We ran DFT-PBEsol on ScYAl2O6 (space group P-3m1) (+1.6% biaxial strain in the (11-20) plane) and found that its volume is 11.2 Å³/atom.

When Cr₂Sb₂Al₂O₉ (space group No. 55) is calculated with DFT-r2SCAN, the largest spin moment on one atom is 2.820 μB.